Computed values

Compound & Space group & Functional & 3p orbital population per P atom (occupied states) & E_F-referenced center of mass of the occupied P 3p partial DOS [eV] \\
\hline
ZnRu3Mn3P4 & P-6m2 & r²SCAN & 3.7 & -5.19 \\